First-principles data

[r2SCANh] MnKTe2 in I-4m2, #119: volume = 34.1 A^3/atom
[r2SCAN+rVV10] HgPd3Te4 in C2/m: volume = 25.4 A^3/atom
[r2SCAN+rVV10] Y2SrF8 in C2/m, #12: volume = 13.0 A^3/atom
[r2SCAN] PdNbO4 in P21/c: volume = 11.8 A^3/atom
[r2SCAN+rVV10] FeCN3H6S2 in C2/m, #12: volume = 11.8 A^3/atom
[r2SCAN+rVV10] SnTiY2O6 in P2_1/m, #11: volume = 14.8 A^3/atom
[r2SCAN] RuMg3O5 in P-1, #2: volume = 10.5 A^3/atom
[r2SCAN+rVV10] AlC in P6_3/mmc, #194: volume = 11.4 A^3/atom
[r2SCAN+rVV10] MoSnSe5 in P3m1, #156: volume = 23.5 A^3/atom
[r2SCAN] WHfN3 in C2/m, #12, ISPIN = 1: volume = 12.6 A^3/atom
[r2SCAN+rVV10] RuBi2O5 in P1, #1: volume = 13.8 A^3/atom
[r2SCANh] Be7B2C3 in P6_3mc, #186: volume = 6.8 A^3/atom
[r2SCAN+rVV10] Mg3SiPN5 in P2_12_12_1, #19: volume = 10.7 A^3/atom
[HSE06] WAg2O4 in P1, #1: volume = 16.2 A^3/atom
[r2SCAN] Nb3N5 in Pnma, #62, ISPIN = 1: volume = 12.7 A^3/atom
[r2SCAN] SnSrC in Immm, #71: volume = 25.1 A^3/atom
[HSE06] TcAs4 in P-1, #2: volume = 19.1 A^3/atom
[r2SCAN] HfGaScO5 in I4/mmm, #139: volume = 13.3 A^3/atom
[r2SCAN] ZrNb3Mn8 in P3m1, no spin: volume = 13.2 A^3/atom
[r2SCAN] TiCu2O5 in Imma, #74: volume = 12.1 A^3/atom
[r2SCAN] Ta3ScN6 in Ibca, #73: volume = 11.8 A^3/atom
[r2SCAN+rVV10] Si3ON3Cl in Pca21, no spin: volume = 13.9 A^3/atom
[r2SCAN+rVV10] GaCuGeP3 in P-1, #2: volume = 18.7 A^3/atom
[r2SCAN+U+rVV10] CoSnO4 in P21/c: volume = 10.2 A^3/atom